DFT results

Crystal; Space group; System; Theory; Result
sphalerite ZnSe; -; biaxially strained by +2% in the (110) plane; TM; "elastic strain energy 5.710 meV atom⁻¹; average in-plane stress (tensile positive) 2.038 GPa"
ordered Zr2.5Ti0.5Sn; No. 139; applied [001]–[110] shear of +4.5%; PET-OMat-S (machine-learned potential); "elastic strain energy 7.967 meV atom⁻¹; stress in shear 2.565 GPa"
ZnPbF6; No. 148; +1% axial strain in the [1-100] direction; r²SCAN; "elastic strain energy 0.127 meV atom⁻¹; σ_uniaxial (tensile > 0) 0.285 GPa"
rhombohedral KNbO3; No. 160; +1.5% axial strain in the [11-20] direction; BLYP; "elastic strain energy 0.115 meV atom⁻¹; σ_uniaxial (tensile > 0) 0.653 GPa"
β-V2O5; -; biaxially strained by -1.2% in the (001) plane; rVV10; "elastic strain energy 2.491 meV atom⁻¹; average in-plane stress (tensile positive) -2.878 GPa"
Cs2Ga2As2O; C2/m; +2.25% shear strain between [100] and [010]; r²SCAN; "elastic strain energy 0.999 meV atom⁻¹; stress in shear 0.533 GPa"
MgTl2SiTe4; No. 121; -3% axial strain in the [100] direction; r²SCAN; "elastic strain energy 2.481 meV atom⁻¹; σ_uniaxial (tensile > 0) -0.836 GPa"
LaBiO2Se; No. 11; +3% axial strain along [001] at fixed cross-section; r²SCAN; "elastic strain energy 8.628 meV atom⁻¹; σ_uniaxial (tensile > 0) 4.241 GPa"
tetragonal SrHfO3; No. 140; biaxially strained by +2% in the (001) plane; rMS-RPBEl; "elastic strain energy 9.500 meV atom⁻¹; average in-plane stress (tensile positive) 5.573 GPa"
ordered BaSe0.75Te0.25; No. 139; -0.5% axial strain in the [110] direction; WC; "elastic strain energy 0.150 meV atom⁻¹; σ_uniaxial (tensile > 0) -0.216 GPa"
LaPbSbO6; No. 149; biaxially strained by +1% in the (11-20) plane; GGA-PBEsol; "elastic strain energy 1.438 meV atom⁻¹; average in-plane stress (tensile positive) 1.542 GPa"
AlB2PAs2; No. 44; +2% axial strain along [010] at fixed cross-section; r²SCAN; "elastic strain energy 4.872 meV atom⁻¹; σ_uniaxial (tensile > 0) 4.925 GPa"
NaLuO2; No. 194; -1% axial strain in the [1-100] direction; r²SCAN; "elastic strain energy 0.969 meV atom⁻¹; σ_uniaxial (tensile > 0) -2.352 GPa"
AgCd2InS4; No. 121; biaxially strained by -1.5% in the (001) plane; DFT-LDA; "elastic strain energy 1.732 meV atom⁻¹; average in-plane stress (tensile positive) -0.779 GPa"
MgHg3SeTe3; No. 160; biaxially strained by +1.6% in the (0001) plane; r²SCAN; "elastic strain energy 3.860 meV atom⁻¹; average in-plane stress (tensile positive) 1.137 GPa"
Mg2Hg2Se3Te; No. 156; biaxially strained by +2% in the (0001) plane; GGA-PBEsol; "elastic strain energy 5.317 meV atom⁻¹; average in-plane stress (tensile positive) 1.440 GPa"